With HSE06 on r²SCAN geometries, we obtain for an O atom (neighbours Ga at 1.77 Å (which has 4 O), Zn at 1.96 Å (4 O), Zn at 1.97 Å (4 O); 2.96 Å from the defect) at an O vacancy holding one H (charge +1; as H on metal; the missing O was bonded to 2 Ga and 1 Zn; nearest metals Ga at 1.8 Å, Zn at 2.0 Å, Ga at 2.7 Å, Zn at 3.1 Å and Zn at 3.6 Å) in a-InGaZnO4 (low density, 5.24 g/cc) (remark: such values missed their lab check; a learned potential made the glass; the sign means little, as η is near 1) a ¹⁷O quadrupole coupling constant (C_Q) of -4.73 MHz and an EFG asymmetry parameter η of 0.95.
Calculations on interstitial H next to interstitial H in Si2N2O (space group Cmc21) (charge 0, Cs symmetry) with RPBE at r²SCAN's lattice yield a H-H bond distance at the defect site of 0.734 angstrom.
Calculations on the reaction MoOCl4 → MoOCl3* + Cl* (dissociative adsorption) on bare W(110) (1.13 nm² cell) with RPBE//r²SCAN+rVV10 (remark: not checked against measurements) yield a reaction energy from separated reactants to product of -4.31 eV.
With rev-vdW-DF2, we obtain for Se on S's site in free-standing monolayer GaS (remark: not checked against measurements) a neutral-defect formation energy with μ_Se from solid Se and μ_S from α-S of 0.25 eV.
With CCSD(T)//ωB97X-D3(BJ), we obtain for gaseous WOI (name: iodooxotungsten) (remark: not checked against measurements; a ground state's spin is unsure) an adiabatic electron affinity of 1.93 eV.
Calculations on a Cl atom (in AlCl2; bonded to Al) of reacted AlCl3 (split into AlCl2 (on Al and N) and Cl (on Al)) on bare AlN(10-10) (coverage 1.08 per nm²) with HSE06 ΔSCF on r²SCAN+rVV10 geometries (remark: its lab check passed, but had no case like this; other products may be lower) yield a Cl 2p3/2 binding energy (referenced to the vacuum level of the adsorbate-free surface, calibrated to one measured line) of 204.71 eV.
With DFT-r2SCAN, we obtain for an oxygen vacancy in monoclinic ZrO2 (space group P21/c) (minimum-energy configuration at every charge state) (remark: not checked against measurements) a transition level ε(2+/+) measured from the VBM of 2.86 eV, a pressure coefficient of the (+2/+1) charge transition level with respect to the valence band edge of -8 meV/GPa and a shift per unit pressure of the (+2/+1) trap depth measured from the conduction band edge, EC − ET of 9 meV/GPa.
Calculations on Al6Re (space group Cmcm) (averaged over orientations, single crystal with fully diffuse surfaces) with r²SCAN + a Boltzmann size-effect model (remark: not checked against measurements; its bulk resistivity comes from a calculation that missed its lab check) yield a film resistivity ρ at t = 5 nm, T = 295 K of 89.8 μΩ·cm, a film resistivity ρ at t = 10 nm, T = 295 K of 72.5 μΩ·cm, a film resistivity ρ at t = 20 nm, T = 295 K of 63.6 μΩ·cm and a film resistivity ρ at t = 50 nm, T = 295 K of 58.5 μΩ·cm.
Calculations on anatase-phase TiO2 with 2 Y substituted for Ti and 1 O atom removed in a cell of 12 formula units (most favorable arrangement found, P1 symmetry, no external stress) with r²SCAN+rVV10 (remark: not checked against measurements) yield an effective coordination number of Y of 5.8, a largest deviation of Y from its ideal lattice site of 0.26 angstrom and a largest deviation of O from its ideal lattice site of 0.70 angstrom.
With scalar-relativistic ωB97M-V, we obtain for an isolated neutral Kr–Kr atom pair (pair energy minus the sum of the isolated-atom energies, lowest state found) (remark: the same calculation in r2SCAN missed its lab check on noble gases' repulsion below 80 eV) a V(r = 0.3 Å) of 8300.2 eV, a V(r = 0.35 Å) of 5622.1 eV, a V(r = 0.4 Å) of 3900.5 eV, a V(r = 0.45 Å) of 2797.5 eV, a V(r = 0.5 Å) of 2082.5 eV and a V(r = 0.6 Å) of 1149.0 eV.
Calculations on gaseous Fe(acac)2 (name: bis(acetylacetonato)iron) with ωB97M-V without VV10//ωB97X-D3(BJ) (remark: not checked against measurements) yield an average static electronic dipole polarizability of 25.3 Å^3.
With r²SCAN+rVV10, we obtain for Mo(CO)6 adsorbed on amorphous SiO2 with 4.1 Si-CH3 per nm² (coverage 0.69 per nm², intact) (remark: one small patch, and a learned potential made the glass) a Q_Bader(adsorbate), net of -0.02 e and a shift in the local vacuum level above the surface upon adsorption of 0.18 eV.
With ωB97X-D3(BJ), we obtain for an intermediate complex in the gas-phase insertion reaction of MoO2I2 with SiF2 forming MoO2(SiF2I)I (singlet state, after bond formation but before bond cleavage) a r_Mo–I (bond cleaved in the reaction) of 2.91 angstrom, a bond order (Mayer) of the Mo–I bond broken on going from reactants to products of 0.57, a r_Mo–Si (bond formed during the reaction) of 2.49 angstrom, a Mayer bond order of the Mo–Si bond formed in the reaction of 0.87, a r_Si–I (bond formed during the reaction) of 2.48 angstrom and a Mayer bond order of the Si–I bond formed in the reaction of 0.92.
Calculations on interstitial silver (Ag_{i}) diffusion in hexagonal La2O3 (path: the lowest for long-range travel within one plane, charge +1) with DFT-r2SCAN (remark: not checked against measurements) yield a diffusion barrier at -1.5% volume change under isotropic (hydrostatic) strain of 1.039 eV, a diffusion barrier at +1.5% volume change under isotropic (hydrostatic) strain of 0.678 eV, a migration barrier Em (ε_biaxial = -2%, (001) plane) of 0.652 eV, a migration barrier Em (ε_biaxial = +2%, (001) plane) of 0.964 eV, an activation energy for migration in the most favorable orientation, uniaxially stressed along [100] to -1% strain of 0.760 eV and an activation energy for migration in the most favorable orientation, uniaxially stressed along [100] to +1% strain of 0.817 eV.
With B2GP-PLYP-D3(BJ)//ωB97X-D3(BJ), we obtain for the gas-phase dissociation AlH(NEtMe) → Al(NEtMe) + H (remark: not checked against measurements) a 0 K bond dissociation energy of 1.73 eV.
Calculations on the reaction 2 Bi (top layer) → Bi2(g) + a dimer vacancy (desorption of a group V dimer) at the two atoms of one dimer (bare Bi and bare Bi) on clean Si(001)-2×1, strained by +3.0% in its plane, with its top layer of Bi (A = 2.51 nm² per surface cell) with r²SCAN+rVV10 (remark: for the first to leave a perfect terrace) yield a ΔZPE of reaction (to separated products) of -0.06 eV.